| compound | case | method | mean anion displacement relative to the cations [Å] | Z* of an anion averaged over its travel [e] |
|---|---|---|---|---|
| Y-doped polar orthorhombic HfO₂ (Pca2₁) with Y on 6.25% of cation sites and charge-compensating vacancies on 1.56% of O sites | (111) film at -1% biaxial strain, one quasi-random Hf30Y2O63 cell, uniform polarization reversal with the polar and spacer layers swapping roles | r2SCAN+rVV10 | 0.554 | -1.95 |
| polar orthorhombic (Pca21) ZrO2 with La on 6.25% of the cation sites and compensating vacancies on 1.56% of the O sites | (111) film at -2% biaxial strain, one quasi-random Zr30La2O63 cell, uniform polarization reversal with the polar and spacer layers swapping roles | r2SCAN+rVV10 | 0.545 | -1.97 |